DFT results

Task: estimate the DFT-r2SCAN result for Sm2ThAlC (P4/mmm) (remark: 4f levels left out).
Answer: calculated band gap 0.0 eV

Task: estimate the r2SCAN+rVV10 result for Tl3(HPO3)(OH) (R3).
Answer: calculated band gap 2.7 eV

Task: estimate the DFT-HSE06 result for Li2ZrTe3 (C2/m).
Answer: calculated band gap 0.9 eV

Task: estimate the DD-RSH-CAM with spin-orbit coupling result for cubic CsK2Sb.
Answer: calculated band gap 1.9 eV
As measured, it has a band gap of 1.0 eV (cubic, p-type photocathode).

Q: What does DFT-HSE06 give for SrIF (P63/mmc)?
A: The calculated band gap is 4.8 eV.

Q: What does DFT-HSE06 give for cubic perovskite RbPbCl3?
A: The calculated band gap is 2.6 eV.

Q: What does r2SCAN+rVV10 give for Li4CeSi2 (R-3m)?
A: The calculated band gap is 0.3 eV.

Q: What does r2SCAN+rVV10 give for SrRuPF (P4/nmm)?
A: The calculated band gap is 0.0 eV.

Q: What does DFT-HSE06 give for Na3TaO4 (C2/c)?
A: The calculated band gap is 6.4 eV.

Task: estimate the DFT-PBE result for TlAs (R-3m).
Answer: calculated band gap 0.0 eV

Q: What does DFT-r2SCAN give for Zr3Re2In (P4/mmm)?
A: The calculated band gap is 0.0 eV.

Q: What does DFT-HSE06 give for PbBiO (P21/m)?
A: The calculated band gap is 0.7 eV.